{"compound": "rhodium ditelluride", "space_group": "No. 164", "system": "fixed NiTe₂ cell", "method": "PBE+D3(BJ)", "ρλ figure of merit for basal-plane transport [10⁻¹⁶ Ω m²]": 9.545, "ρλ along the c-axis [10⁻¹⁶ Ω m²]": 13.97}
{"compound": "intermetallic RhCd", "space_group": "No. 194", "method": "PBEsol", "ρλ figure of merit for basal-plane transport [10⁻¹⁶ Ω m²]": 21.38, "ρλ along the c-axis [10⁻¹⁶ Ω m²]": 4.225}
{"compound": "NiAs-type nickel bismuthide", "space_group": "No. 194", "method": "PBEsol", "ρλ figure of merit for basal-plane transport [10⁻¹⁶ Ω m²]": 7.995, "ρλ along the c-axis [10⁻¹⁶ Ω m²]": 10.68}
{"compound": "hcp zirconium", "method": "PBEsol", "ρλ figure of merit for basal-plane transport [10⁻¹⁶ Ω m²]": 14.93, "ρλ along the c-axis [10⁻¹⁶ Ω m²]": 9.591}
{"compound": "O3-type sodium titanium disulfide", "method": "PBE", "ρλ figure of merit for basal-plane transport [10⁻¹⁶ Ω m²]": 20.34, "ρλ along the c-axis [10⁻¹⁶ Ω m²]": 165.3}
{"compound": "dicalcium nitride", "space_group": "No. 166", "method": "PBEsol", "ρλ figure of merit for basal-plane transport [10⁻¹⁶ Ω m²]": 22.48, "ρλ along the c-axis [10⁻¹⁶ Ω m²]": 293.5}
{"compound": "vanadium disulfide", "space_group": "No. 166", "method": "rev-vdW-DF2", "ρλ figure of merit for basal-plane transport [10⁻¹⁶ Ω m²]": 9.862, "ρλ along the c-axis [10⁻¹⁶ Ω m²]": 35.74}
{"compound": "gamma-molybdenum monocarbide", "space_group": "No. 187", "method": "LDA", "ρλ figure of merit for basal-plane transport [10⁻¹⁶ Ω m²]": 15.16, "ρλ along the c-axis [10⁻¹⁶ Ω m²]": 18.47}
{"compound": "AlB2-type niobium diboride", "method": "PBE", "ρλ figure of merit for basal-plane transport [10⁻¹⁶ Ω m²]": 6.117, "ρλ along the c-axis [10⁻¹⁶ Ω m²]": 5.907}
{"compound": "Ti2CuAl", "space_group": "P4/mmm", "system": "on the lattice of Pt2CuAl", "method": "PBE", "ρλ figure of merit for basal-plane transport [10⁻¹⁶ Ω m²]": 8.667, "ρλ along the c-axis [10⁻¹⁶ Ω m²]": 15.36}
{"compound": "InAlNSb", "space_group": "No. 160", "method": "PBEsol", "ρλ figure of merit for basal-plane transport [10⁻¹⁶ Ω m²]": 26.87, "ρλ along the c-axis [10⁻¹⁶ Ω m²]": 56.69}
{"compound": "D022 TaNi₃", "method": "PBEsol", "ρλ figure of merit for basal-plane transport [10⁻¹⁶ Ω m²]": 12.10, "ρλ along the c-axis [10⁻¹⁶ Ω m²]": 16.22}
{"compound": "intermetallic PtCu₂Co₂", "space_group": "No. 160", "method": "PBE", "ρλ figure of merit for basal-plane transport [10⁻¹⁶ Ω m²]": 6.215, "ρλ along the c-axis [10⁻¹⁶ Ω m²]": 9.091}
{"compound": "tantalum ditelluride", "space_group": "No. 160", "method": "optB88-vdW", "ρλ figure of merit for basal-plane transport [10⁻¹⁶ Ω m²]": 13.66, "ρλ along the c-axis [10⁻¹⁶ Ω m²]": 90.67}
{"compound": "intermetallic AgNiCu₂", "space_group": "No. 166", "method": "PBEsol", "ρλ figure of merit for basal-plane transport [10⁻¹⁶ Ω m²]": 7.306, "ρλ along the c-axis [10⁻¹⁶ Ω m²]": 10.75}
{"compound": "MoWNi", "space_group": "P3m1", "method": "PBEsol", "ρλ figure of merit for basal-plane transport [10⁻¹⁶ Ω m²]": 6.001, "ρλ along the c-axis [10⁻¹⁶ Ω m²]": 17.01}
{"compound": "intermetallic PtNiAl", "space_group": "No. 156", "method": "PBE", "ρλ figure of merit for basal-plane transport [10⁻¹⁶ Ω m²]": 7.081, "ρλ along the c-axis [10⁻¹⁶ Ω m²]": 15.30}
{"compound": "intermetallic PdCo₄", "space_group": "No. 139", "method": "PBEsol", "ρλ figure of merit for basal-plane transport [10⁻¹⁶ Ω m²]": 4.960, "ρλ along the c-axis [10⁻¹⁶ Ω m²]": 10.08}
{"compound": "vanadium tantalum carbide VTaC₂", "space_group": "No. 187", "method": "PBE", "ρλ figure of merit for basal-plane transport [10⁻¹⁶ Ω m²]": 11.34, "ρλ along the c-axis [10⁻¹⁶ Ω m²]": 5.906}
{"compound": "L10 ZnPt", "system": "fixed FePt cell", "method": "PBE", "ρλ figure of merit for basal-plane transport [10⁻¹⁶ Ω m²]": 10.02, "ρλ along the c-axis [10⁻¹⁶ Ω m²]": 7.341}
{"compound": "intermetallic PtCu", "space_group": "No. 187", "method": "PBE", "ρλ figure of merit for basal-plane transport [10⁻¹⁶ Ω m²]": 6.887, "ρλ along the c-axis [10⁻¹⁶ Ω m²]": 13.29}
{"compound": "TaMo2", "space_group": "I4/mmm", "method": "PBE", "ρλ figure of merit for basal-plane transport [10⁻¹⁶ Ω m²]": 8.662, "ρλ along the c-axis [10⁻¹⁶ Ω m²]": 10.37}
{"compound": "gamma-titanium aluminide", "method": "PBEsol", "ρλ figure of merit for basal-plane transport [10⁻¹⁶ Ω m²]": 8.126, "ρλ along the c-axis [10⁻¹⁶ Ω m²]": 10.19}
{"compound": "NbSe2", "space_group": "R-3m", "method": "PBE+D3(BJ)", "ρλ figure of merit for basal-plane transport [10⁻¹⁶ Ω m²]": 10.66, "ρλ along the c-axis [10⁻¹⁶ Ω m²]": 37.57}